{"formula": "yttrium lutetium carbide Y3LuC3", "sg": "Cc", "xc": "DFT-r2SCAN", "hole conductivity effective mass (directional harmonic mean) [m0]": 0.229}
{"formula": "Sn3S5Se", "sg": "R3", "xc": "rMS-RPBEl", "hole conductivity effective mass (directional harmonic mean) [m0]": 1.107}
{"formula": "C2H4N2O2", "sg": "P2_1/c", "case": "P = 1.5 GPa", "xc": "rVV10", "remark": "doubtful", "hole conductivity effective mass (directional harmonic mean) [m0]": 2.633}
{"formula": "CBrN", "sg": "Imm2", "xc": "TASK", "hole conductivity effective mass (directional harmonic mean) [m0]": 1.563}
{"formula": "Mg2CdZnTe4", "sg": "Pm", "xc": "GLLB-SC", "hole conductivity effective mass (directional harmonic mean) [m0]": 0.313}
{"formula": "AgH4C2N3O2", "sg": "P2_1/c", "xc": "rVV10", "remark": "doubtful", "hole conductivity effective mass (directional harmonic mean) [m0]": 3.840}
{"formula": "Pb5Te2I6", "sg": "C2/m", "xc": "SCAN", "hole conductivity effective mass (directional harmonic mean) [m0]": 1.196}
{"formula": "LuGaB2O6", "sg": "R-3", "case": "+3% equibiaxial strain in (0001), other strain components zero", "xc": "DFT-r2SCAN", "hole conductivity effective mass (directional harmonic mean) [m0]": 2.081, "strain energy [meV atom⁻¹]": 25.26, "direction-averaged in-plane stress σip (positive for tension) [GPa]": 13.49}
{"formula": "NaLi2AcP2", "sg": "P-3m1", "xc": "mBEEF", "hole conductivity effective mass (directional harmonic mean) [m0]": 0.499}
{"formula": "C8H6I4", "sg": "P-1", "case": "P = 6 GPa", "xc": "DFT (LDA)", "hole conductivity effective mass (directional harmonic mean) [m0]": 0.761}
{"formula": "calcite-type InBO3", "xc": "DFT-PBEsol", "hole conductivity effective mass (directional harmonic mean) [m0]": 1.538}
{"formula": "N", "sg": "P6_3/mmc", "case": "-2% biaxial strain parallel to (0001)", "xc": "rev-vdW-DF2", "remark": "doubtful", "hole conductivity effective mass (directional harmonic mean) [m0]": 3.400}
{"formula": "tungsten molybdenum selenide WMo3Se8", "sg": "P-6m2", "case": "-1% biaxial strain parallel to (0001)", "xc": "DFT-r2SCAN", "hole conductivity effective mass (directional harmonic mean) [m0]": 1.082}
{"formula": "hafnium tin titanium sulfide HfSn2TiS8", "sg": "C2/m", "xc": "DFT-r2SCAN", "remark": "doubtful", "hole conductivity effective mass (directional harmonic mean) [m0]": 0.405}
{"formula": "In3Al5PAs7", "sg": "Pm", "xc": "DFT-PBEsol", "hole conductivity effective mass (directional harmonic mean) [m0]": 0.177, "50th-percentile optical transition energy [eV]": 3.977}
{"formula": "barium cadmium oxide Ba3CdO4", "sg": "Amm2", "xc": "WC", "remark": "doubtful: the gap is so narrow that the bands may be inverted", "hole conductivity effective mass (directional harmonic mean) [m0]": 0.801}